Calculated properties

At the SevenNet-0 (machine-learned potential) level, TaLaPbSrO6 (Cm) shows an incompressibility of 109 GPa.